Calculated properties

ordered Al0.25Ga0.75As (Cm), (010) face, 4.0 Å thick layer / DFT (LDA) / VBM depth below vacuum: 5.78 eV
hexagonal Pd2Ge / DFT (r2SCAN) / cell volume per atom: 15.1 A^3/atom